Calculations on Ta2VFeCo2 (C2/m) with r²SCAN yield a D_calc of 12.55 g/cc, an average nearest-neighbor distance of 2.472 Å, a lattice parameter a of 8.061 Å, a b-axis lattice constant of 4.877 Å, a c of 4.679 Å and a β (conventional cell) of 122.5 deg.

With HSE, we obtain for Ga2ZnSiAs3P (Cm) a D_calc of 4.690 g/cc, an average nearest-neighbor distance of 2.348 Å, a lattice parameter a of 7.920 Å, a b-axis lattice constant of 7.923 Å, a c of 6.774 Å and a β (conventional cell) of 125.5 deg.

Calculations on Au4Pd6YCa (Immm) with r²SCAN yield a D_calc of 11.44 g/cc, an average nearest-neighbor distance of 2.771 Å, a lattice parameter a of 5.377 Å, a b-axis lattice constant of 9.017 Å, a c of 9.313 Å and a mean bond length at the Ca site for 6-fold coordination of 3.116 Å.

In experiments on TiNiSn (AgAsMg type, F-43m), the density is 7.14 g/cm³ (powder, X-ray density). With r²SCAN, we obtain for TiNiSn (titanium nickel tin) (P6_3/mmc) a D_calc of 7.921 g/cc, an average nearest-neighbor distance of 2.633 Å, a lattice parameter a of 4.386 Å, a c of 5.671 Å and a ⟨d⟩ from the Ti site to its 14 NNs of 2.892 Å.

Calculations on Ca2MgTe3 (Cmcm) with r²SCAN yield a D_calc of 3.634 g/cc, an average nearest-neighbor distance of 2.900 Å, a lattice parameter a of 15.53 Å, a b-axis lattice constant of 9.102 Å, a c of 6.302 Å and a mean bond length at the Mg site for 4-fold coordination of 2.910 Å.

Calculations on HfCdN2 (I4_1/amd) with r²SCAN yield a D_calc of 10.41 g/cc, an average nearest-neighbor distance of 2.216 Å, a lattice parameter a of 4.522 Å, a c of 9.953 Å and a ⟨d⟩ from the Cd site to its 6 NNs of 2.447 Å.

With r²SCAN, we obtain for Al3InPAs3 (Cm) a D_calc of 4.974 g/cc, an average nearest-neighbor distance of 2.596 Å, a lattice parameter a of 12.57 Å, a b-axis lattice constant of 3.745 Å, a c of 6.504 Å and a β (conventional cell) of 100.1 deg.